Calculated properties

| Formula | Space group | Method | Lowest optical phonon at the zone centre (negative if imaginary) [cm⁻¹] |
|---|---|---|---|
| Nb₄B₂SnTe | P6̄m2 | r²SCAN | 88.11 |